Calculated properties

Au2SeSO8 (P-4)
functional: SOGGA
mixing enthalpy with respect to I-4 AuSO4 and I-4 AuSeO4: 4.342 meV/atom